Simulation summary

With DFT-r2SCAN, we obtain for Y₄Al₂O (I4/mmm, No. 139) a modulus of rigidity of 41.3 GPa, a Young modulus of 104 GPa, a lateral contraction ratio ν of 0.26, a volumetric mass density of 4.19 g/cm3, a bulk modulus under hydrostatic loading of 70.2 GPa and a universal anisotropy of 0.68. With r²SCAN+U, we obtain for RaMn(AsO₄)₂ (C2/m, No. 12) an electric field gradient Vzz at As of -5.97 ×10²¹ V/m², an asymmetry parameter η of the As EFG tensor of 0.15, an As quadrupolar coupling magnitude of 44.9 MHz and a highest As NQR frequency of 22.5 MHz. Calculations on CaYAuTe₂Se (Cmcm, No. 63) with r²SCAN+rVV10 yield an elastic constant C44 of 14.8 GPa, an elastic constant C55 of 20.6 GPa and an elastic constant C66 of 20.5 GPa. Calculations on Li₄Pa₃NpSe₈ (R3̄m, No. 166) with DFT-r2SCAN yield a heat of formation of -1.56 eV per atom. Calculations on Cs2LiNd(BO3)2 (Pbcm) with DFT-r2SCAN (remark: 4f levels left out) yield an E_hull of 0.0 meV/atom and a volumetric mass density of 4.77 g/cm3. With DFT-r2SCAN, we obtain for Nb₅Zn (Cmmm, No. 65) a width of the energy range where the principal components of Re ε differ in sign of 0.00 eV and a ⟨ε2^inter⟩ (800–2500 nm) of 55. With DFT-r2SCAN, we obtain for Sc2MgBi (P4/mmm) a real dielectric function ε1(633 nm) of 2.2 and an optical dielectric constant (imaginary part, 633 nm) of 24. With DFT-r2SCAN, we obtain for BaPt₂GaSn (P4/nmm, No. 129) a ρλ along the worst axis of 34.1 ×10⁻¹⁶ Ω m². Calculations on BiScSe₃ (P2₁/m, No. 11) with r²SCAN+rVV10 shifted to the HSE06 gap yield a refractive index at 589 nm for light polarized at 32° to a of 3.63, a refractive index n along [010] at λ = 589 nm of 3.79 and a 589 nm refractive index for polarization 42° off the c-axis of 4.03. Calculations on Er₃Ru₂Ge₃ (Cmcm, No. 63) with DFT-r2SCAN yield an elastic constant C44 of 61.7 GPa, an elastic constant C55 of 62.0 GPa and an elastic constant C66 of 75.6 GPa. With r²SCAN+rVV10, we obtain for C₂₄H₁₆Cd₂N₁₄O₆ (P1̄, No. 2) an electric field gradient Vzz at Cd of 4.33 ×10²¹ V/m² and an asymmetry parameter η of the Cd EFG tensor of 0.76. With DFT-r2SCAN, we obtain for Zr₆Zn₆N (Fd3̄m, No. 227) (remark: metallic, and in good metals electrons carry most of the heat) a B/G ratio of 1.87, a longitudinal wave velocity of 5.35 km s⁻¹, a shear wave velocity of 2.99 km s⁻¹, a Debye-averaged speed of sound of 3.33 km s⁻¹, a ΘD of 388 K and a lower limit of lattice thermal conductivity of 0.96 W/mK. With DFT-r2SCAN, we obtain for Sc₂IrSi (Amm2, No. 38) a number of electrons in occupied 3d states per Sc atom of 1.8, a barycentre of the filled part of the Sc 3d band referenced to the Fermi energy of -2.08 eV, a number of electrons in occupied 5d states per Ir atom of 8.1, a barycentre of the filled part of the Ir 5d band referenced to the Fermi energy of -3.05 eV, a number of electrons in occupied 3p states per Si atom of 3.2 and a barycentre of the filled part of the Si 3p band referenced to the Fermi energy of -3.10 eV. With DFT-r2SCAN, we obtain for Ir-193 Moessbauer spectrometry of Y₃IrPdAl₂Sn₂ (Amm2, No. 38) an Ir Mössbauer shift δ (w.r.t. Ir metal) of 1.10 mm/s. With DFT-r2SCAN, we obtain for Sn-119 Moessbauer spectrometry of Sn₂O(SO₄) (P4̄2₁c, No. 114) an average Mössbauer isomer shift (IS) referenced to CaSnO₃ or SnO₂ of 3.56 mm/s. Calculations on Nb₄Mo₃Cr (P4/mmm, No. 123) with DFT-r2SCAN yield a nearest-neighbour Nb–Cr distance of 2.73 Å and a nearest-neighbour Nb–Mo distance of 2.77 Å.